DFT results

[r2SCAN+rVV10] monoclinic C13H12N2O2 (Cc): distance to the next valence band = 0.00 eV